DFT results

At the PET-OMat-S (machine-learned potential) level, rhombohedral In2Al5As4P3 (space group R3m, rhombohedral) shows a ΔH_f of -0.42 eV per atom.

At the MS-B86bl level, Sr3Sc2O6 (space group I4/mmm) (remark: doubtful: it includes the strain energy of another functional's geometry) shows a ΔH_f of -3.00 eV per atom.

At the LDA level, Na3HCl2 (space group P-3m1) (remark: doubtful: it includes the strain energy of another functional's geometry) shows a ΔH_f of -1.37 eV per atom.

According to optB88-vdW, monoclinic ordered In0.5Ga0.5P (space group Cm, monoclinic) (remark: doubtful: it includes the strain energy of another functional's geometry) has a ΔH_f of -0.29 eV per atom.